First-principles data

Compound; Space group; System; Functional; Remark; Result
orthorhombic silver indium selenide; -; (100) facet, thickness t = 3.7 Å; rMS-RPBEl; doubtful: it includes the strain energy of another functional's geometry; surface formation energy 0.15 J/m^2
CoPtCuAl5; P4mm; -; MACE-MPA-0 (machine-learned potential); -; E_f -0.44 eV atom⁻¹